| formula | symmetry | case | functional | volume [Å³/atom] |
|---|---|---|---|---|
| tetragonal HgCdSe<sub>2</sub> | I-42d, #122 | - | vdW-DF3-opt2 | 29.3 |
| Pt4Ni3 | R3 | spins ferromagnetic | HSE | 14.0 |